Computed values

Formula	Symmetry	Case	Theory	⁶⁹Ga quadrupole coupling constant [MHz]	N↑ − N↓ in the atom's Voronoi cell [electrons]
β-gallia	C2/m	substitutional silicon on the gallium site neighboring substitutional lithium on the gallium site (Si_Ga–Li_Ga), charge +1, spin 1, on the Ga site with 4 O at a mean 1.84 Å and the Ga site with 4 O at a mean 1.84 Å, about C1 symmetry, nucleus: Ga with 4 O at 1.82 to 1.90 Å, 3.52 Å from the atom with the most spin	PBEsol on HSE06 geometries	-20.9	-0.004
gallium(III) nitride (GaN)	-	substitutional sulfur on the nitrogen site neighboring substitutional lithium on the gallium site (S_N–Li_Ga), charge +1, spin 1, about Cs symmetry, nucleus: Ga with 4 N at 1.93 to 1.94 Å, 1.94 Å from the atom with the most spin, mean of 4 alike	DD-PBE0 on HSE06 geometries	11.5	-0.006